We ran PBEsol on brownmillerite Sr2In2O5 [Ima2] (+2% uniaxial strain along [001]) and found that its lowest optical phonon at the zone centre (negative if imaginary) is 68.80 cm⁻¹.
We ran PBEsol on Au2Na2O4PbSn [C2] (lattice fixed to that of Ag2Au2SnPbO4) and found that its lowest optical phonon at the zone centre (negative if imaginary) is -59.61 cm⁻¹.
We ran PBEsol on Rb3SeO4H [P-43m] (on the lattice of Cs3SeO4H) and found that its lowest optical phonon at the zone centre (negative if imaginary) is 42.14 cm⁻¹, its mean electronic relative permittivity is 2.446, its long-wavelength refractive index (mean over directions) is 1.564 and its birefringence (extraordinary less ordinary index) is 0.000.
We ran PBEsol on AuPd2Zr [I4/mmm] (pressure: 10 GPa) and found that its lowest optical phonon at the zone centre (negative if imaginary) is 138.3 cm⁻¹.
We ran HSE06 on F6InLa [Fm-3m] ((001) in-plane biaxial strain of +2%) and found that its lowest optical phonon at the zone centre (negative if imaginary) is 57.13 cm⁻¹.
When GaNbO6Sr2 [Fm-3m] is calculated with PBEsol, the lowest optical phonon at the zone centre (negative if imaginary) is -113.4 cm⁻¹, the mean electronic relative permittivity is 4.787, the long-wavelength refractive index (mean over directions) is 2.188 and the birefringence (extraordinary less ordinary index) is 0.000.
We ran r2SCAN on BaCuO2 [Cmcm] and found that its lowest optical phonon at the zone centre (negative if imaginary) is 68.92 cm⁻¹.
We ran r2SCAN on Al3Ga4InP8 [R3m] and found that its lowest optical phonon at the zone centre (negative if imaginary) is 39.56 cm⁻¹, its mean lattice thermal conductivity at 300 K is 35.37 W/(m K), its lattice thermal conductivity across the c axis at 300 K is 44.27 W/(m K), its lattice thermal conductivity along the c axis at 300 K is 17.56 W/(m K) and its mean lattice thermal conductivity at 300 K with a single isotope of each element is 36.35 W/(m K).